Computed values

wurtzite AlN in P6_3mc, No. 186, hydrogen in an interstitial position complexed with carbon replacing nitrogen (H_i–C_N), charge +1, spin 1/2, about Cs symmetry, nucleus: Al with 3 N at 1.84 to 1.85 Å and 1 C at 2.22 Å, 2.22 Å from the atom with the most spin by PBEsol on HSE06 geometries (remark: the isotropic part lacks core polarization) => isotropic ²⁷Al hyperfine coupling a -12.9 MHz, axial ²⁷Al hyperfine coupling b (A∥ = a + 2b) 8.02 MHz
corundum (Al2O3), nitrogen replacing oxygen complexed with carbon replacing oxygen (NO–CO), charge +1, spin 1, about C1 symmetry, nucleus: Al with 4 O at 1.75 to 2.18 Å, 1 N at 1.90 Å and 1 C at 2.02 Å, 2.02 Å from the atom with the most spin by PBEsol on HSE06 geometries (remark: the ground state is unsure; the isotropic part lacks core polarization) => isotropic ²⁷Al hyperfine coupling a -8.85 MHz, axial ²⁷Al hyperfine coupling b (A∥ = a + 2b) 3.93 MHz